First-principles data

Task: estimate the r2SCAN meta-GGA result for the (311) surface of TaV4W (F-43m) (ending in V over Ta and, on the other side, ending in W over 3 V).
Answer: avg. surface energy γs 3.24 J m-2 and tensile surface stress averaged over both faces and all in-plane directions 3.6 N/m

Task: estimate the r2SCAN meta-GGA result for the (011) surface of Y4Ni3Al (Pmm2) (ending in Y over Al and, on the other side, ending in Y over Ni).
Answer: avg. surface energy γs 1.47 J m-2 and tensile surface stress averaged over both faces and all in-plane directions 0.4 N/m

Q: What does r2SCAN meta-GGA give for CaAu5Zn(110) (I-4m2) (CaAu2-terminated, with Au beneath and, on the other side, Au-terminated, with AuZn beneath)?
A: The avg. surface energy γs is 0.79 J m-2 and the tensile surface stress averaged over both faces and all in-plane directions is 1.9 N/m.

Task: estimate the r2SCAN meta-GGA result for Sc2RhCuGa4(001) (Amm2) (Sc-terminated, with 2 Ga and Rh beneath and, on the other side, Sc-terminated, with 2 Ga and Cu beneath).
Answer: avg. surface energy γs 1.34 J m-2 and tensile surface stress averaged over both faces and all in-plane directions 0.4 N/m